SiWO5 [I4mm], at 15 GPa
functional: PBEsol
cell parameter a: 4.872 Å
cell length c: 8.004 Å
crystallographic density D_x: 5.103 g/cm³
average distance from each atom to its closest neighbor: 1.675 Å
maximum first-shell Si–neighbour separation r_max: 1.674 Å
ΔV/V_0: -8.455 %

Ge₃S₂Se [Immm]
functional: PET-OMat-S (machine-learned potential)
remark: without LO-TO splitting
ω_max(Γ): 193 cm⁻¹